First-principles data

At the DFT (PBE) level, Al3P3N8 (P-6) shows a computed lowest direct band-gap energy E_dir of 0.185 eV.

According to PW91, BeCd2S2Se (P3m1) has a computed lowest direct band-gap energy E_dir of 1.456 eV.